Within DFT (r2SCAN), MgZnO2 in P3m1 is found to have a nearest-neighbour Zn–O distance of 1.86 Å and a nearest-neighbour Mg–O distance of 1.98 Å.